Task: estimate the transition-state theory on ωB97M-V//r²SCAN+rVV10 result for bis(cyclopentadienyl)ruthenium adsorbed on a full inhibitor layer of bis(dimethylamino)dimethylsilane (bound by SiMe2(NMe2)2 + H* → SiC4H12N* + C2H7N; 2.1 per nm²) on amorphous SiO2 with 4.1 OH per nm² (1.45 nm² cell, gas at 10 Pa) (remark: not checked against measurements; one patch of a glass that a learned potential made; the slab has a lower form; with estimated vibrations).
Answer: log10 of the equilibrium fractional coverage by the intact molecule, ignoring reactions (250 °C) -5.3